1. α-cristobalite SiO<sub>2</sub>(101) with 4.9 Q³ silanols/nm², O atom (in C3H9O4Si; bonded to H and O; donating an H bond to O) of the adsorbed product of the step O-SiHMe(OEt)* + O3 → O-SiMe(OEt)(OOOH)* (earlier: SiHMe(OEt)2 binds at O-H and loses OEt as EtOH), 0.61 nm⁻² coverage: PBEsol ΔSCF on r2SCAN+rVV10 geometries (remark: its lab check passed, but had no case like this; the product may have lower forms; less sure, as electrons probably drifted into a level that the hole pulls down) O 1s BE (vs. E<sub>vac</sub> of the adsorbate-free surface, one-point calibration to experiment) 539.62 eV, O 1s CLS relative to the substrate component 1.68 eV